Compound & Space group & System & Functional & Remark & Result & lab value \\
\hline
α-germanium telluride & - & Sn-on-Ge substitution, substituted fraction x = 1/27 & GGA-PBEsol & - & calculated largest energy gap near the Fermi level 0.423 eV; calculated HOMO-LUMO energy gap ΔE_HL 0.423 eV & undoped GeTe (R3m): optical gap 0.5 eV \\
Ba3Bi4O12 & Im-3 & neutral Ba vacancy, 38-atom cell, from the pure elements & optPBE-vdW & doubtful: it includes the strain energy of another functional's geometry & E_f 7.92 eV & - \\
Ba4O3 (barium oxide) & P-43m & As-on-O substitution, substituted fraction x = 1/12 & GGA-PBEsol & doubtful & net spin magnetic moment per cell 0.184 Bohr magnetons; highest spin magnetic moment among all atomic sites 0.001 Bohr magnetons & - \\
MgHg2ZnTe4 & P3m1 & Ag substituting for Zn, 1 in 4 & GGA-PBEsol & - & substitution energy E_sub 0.91 eV & - \\
intermetallic Ti3Mo2Zn & - & (101) film, around 9 Å thick, {310} surface in the parent cubic setting & GGA-PBEsol & - & unit cell dimension a 3.181 Å; length of lattice vector b 9.628 Å; average nearest-neighbor distance 2.574 Å; thickness excluding van der Waals radii 7.554 Å & - \\
ordered Ga0.75Al0.25P0.25As0.75 & Pc & Hg-on-Al substitution, substituted fraction x = 1/4 & r²SCAN & - & substitution energy E_sub 1.71 eV & - \\
intermetallic ErCuPb & P6_3mc & - & SevenNet-0 (machine-learned potential) & - & V/N 22.4 Å³ per atom & - \\
intermetallic Au3AgZn4 & R-3m & neutral Au vacancy (14-fold site), 32-site supercell & r²SCAN & - & avg. 1NN radial relaxation around the defect (+ outward, − inward) -0.068 Å; largest atomic shift in the host crystal 0.321 Å & - \\